{"formula": "V2AlC MAX phase", "sg": "P63/mmc", "xc": "PBEsol", "remark": "without LO-TO splitting", "highest-frequency Γ mode without LO–TO splitting [cm⁻¹]": 724}
{"formula": "Cd₄Zn₂SSe₅", "sg": "P3m1", "xc": "PBE0+SOC", "calculated electronic band gap [eV]": 2.16}
{"formula": "CsZnSb (cesium zinc antimonide)", "sg": "P6₃/mmc", "xc": "PBEsol", "Debye characteristic temperature from elastic data [K]": 191.8}
{"formula": "Rb2AgInI4", "sg": "P2/m", "xc": "PBEsol", "remark": "doubtful", "hole effective mass mh* harmonically averaged over directions [m0]": 0.936}
{"formula": "rock-salt tungsten mononitride", "xc": "RPA@r2SCAN", "remark": "doubtful: it includes the strain energy of another functional's geometry", "formation energy [eV per atom]": 0.30, "expt.": "WN (δ, WC-type, P-6m2): formation enthalpy = -24.5 kJ/mol (298 K)"}
{"formula": "intermetallic TaPt", "sg": "Pmma", "case": "uniaxially strained by +1% along [001]", "xc": "r2SCAN", "average DOS within approximately ±0.2 eV of the Fermi level [states/eV per atom]": 0.787, "average vF [10⁵ m/s]": 3.989, "strain energy per atom [meV/atom]": 1.755, "σ_uniaxial (tensile > 0) [GPa]": 3.365}
{"formula": "MgTi2Rh3", "sg": "P4/mmm", "xc": "PBEsol", "elastic stiffness constant C33 [GPa]": 237.4, "elastic stiffness constant C44 [GPa]": 74.19, "free-carrier plasma energy averaged over all directions [eV]": 3.426, "free-carrier plasma energy in the ab plane [eV]": 3.961, "unscreened plasma frequency along c [eV]": 1.959, "direction-averaged ρλ [10⁻¹⁶ Ω m²]": 15.04}
{"formula": "MgZnSSe", "sg": "P4̄m2", "case": "(001)-plane biaxial strain: +1%", "xc": "r2SCAN", "strain energy per atom [meV/atom]": 0.948, "mean in-plane stress σ∥ (positive = tensile) [GPa]": 0.658}
{"formula": "RbYIn2F6", "sg": "R3", "xc": "SevenNet-0 (machine-learned potential)", "average volume per atom [Å³/atom]": 23.7}
{"formula": "Zr₂Pt₂S₂Te₅Se", "sg": "Cm", "xc": "PBEsol", "average DOS within approximately ±0.4 eV of the Fermi level [states/eV per atom]": 0.276}
{"formula": "NbCoSi (niobium cobalt silicide)", "sg": "F4̄3m", "xc": "HSE06", "calculated electronic band gap [eV]": 1.57}
{"formula": "TiGeO4", "sg": "I-4m2", "xc": "TASK", "calculated min. direct gap [eV]": 3.479}
{"formula": "Cd₆S₅Se", "sg": "P31m", "xc": "PBEsol", "electron effective mass [m0]": 0.11}
{"formula": "Fe5Ga", "sg": "Cmmm", "xc": "PBEsol", "remark": "without LO-TO splitting", "highest-frequency Γ mode without LO–TO splitting [cm⁻¹]": 318}
{"formula": "GaAl₆Sb₇ (gallium aluminum antimonide)", "sg": "I4̄m2", "xc": "HSEsol", "calculated min. direct gap [eV]": 1.492}
{"formula": "intermetallic LaAgMg₃In₂", "sg": "P4̄m2", "xc": "PBEsol", "polycrystalline longitudinal elastic wave velocity vl [km s⁻¹]": 4.215, "polycrystalline shear wave velocity [km s⁻¹]": 2.461, "Debye characteristic temperature from elastic data [K]": 280.2}
{"formula": "SnSb₂Te₄", "sg": "R3̄m", "xc": "r2SCAN", "calculated min. direct gap [eV]": 0.420}
{"formula": "Ag₂BiAsO₆", "sg": "C2", "case": "uniaxially strained by -1.2% along [100]", "xc": "PET-OMat-S (machine-learned potential)", "average volume per atom [Å³/atom]": 14.4}
{"formula": "Mn₂CuMoO₆ (manganese copper molybdenum oxide)", "sg": "R3", "xc": "optB88-vdW", "remark": "doubtful: it includes the strain energy of another functional's geometry", "formation energy [eV per atom]": -1.74}
{"formula": "intermetallic TaNi₃", "sg": "Fmmm", "xc": "LDA", "average DOS within approximately ±0.4 eV of the Fermi level [states/eV per atom]": 0.417}
{"formula": "B₄PAsSb₂", "sg": "R3m", "xc": "AK13", "hole effective mass mh* harmonically averaged over directions [m0]": 0.252}
{"formula": "In₃BSbPAs₂", "sg": "Cm", "xc": "LDA", "remark": "doubtful: it includes the strain energy of another functional's geometry", "formation energy [eV per atom]": 0.10}
{"formula": "SrCaSF2", "sg": "P4/mmm", "case": "2 + 2 superlattice", "xc": "r2SCAN+D4", "hole effective mass mh* harmonically averaged over directions [m0]": 0.951}
{"formula": "Rh2AgCu3", "sg": "P4/mmm", "case": "on the lattice of Rh2AgZn3", "xc": "PBEsol", "net spin moment [Bohr magnetons per atom]": 0.23}
{"formula": "V3W2", "sg": "Fmmm", "xc": "GAM", "average DOS within approximately ±0.4 eV of the Fermi level [states/eV per atom]": 1.101}
{"formula": "Ga₂Sb (gallium antimonide)", "sg": "P6₃/mmc", "case": "uniaxially strained by -1.2% along [0001]", "xc": "SCAN", "remark": "doubtful", "average DOS within approximately ±0.2 eV of the Fermi level [states/eV per atom]": 0.407, "strain energy per atom [meV/atom]": 0.482}
{"formula": "MgCN2", "sg": "R-3m", "case": "-3% uniaxial strain along [11-20], other dimensions held", "xc": "PBEsol", "strain energy per atom [meV/atom]": 5.138, "σ_uniaxial (tensile > 0) [GPa]": -4.958}
{"formula": "Sr₂Au₃Ge (strontium gold germanide)", "sg": "R3̄m", "xc": "HSE06", "minimum optical phonon frequency ω_min at the Γ point (imaginary modes negative) [cm⁻¹]": 32.61}
{"formula": "Hf₄PdPt₃Ge₄ (hafnium palladium platinum germanide)", "sg": "P4̄3m", "xc": "PBEsol", "elastic stiffness constant C44 [GPa]": 81.53, "isotropic Poisson ratio (VRH)": 0.324, "polycrystalline longitudinal elastic wave velocity vl [km s⁻¹]": 4.440, "polycrystalline shear wave velocity [km s⁻¹]": 2.266, "Debye characteristic temperature from elastic data [K]": 283.7}
{"formula": "InGa₅Sb₆ (indium gallium antimonide)", "sg": "P3m1", "xc": "PBEsol", "average volume per atom [Å³/atom]": 29.5}
{"formula": "intermetallic ScTa₂Al₄", "sg": "I4/mmm", "xc": "HSE06", "average volume per atom [Å³/atom]": 17.6}
{"formula": "LiAl₂NbO₆ (lithium aluminum niobium oxide)", "sg": "R3", "xc": "r2SCAN", "minimum optical phonon frequency ω_min at the Γ point (imaginary modes negative) [cm⁻¹]": 233.7, "mean clamped-ion dielectric constant": 3.894, "long-wavelength index of refraction (isotropic average)": 1.973, "signed birefringence (nε − nω)": -0.091}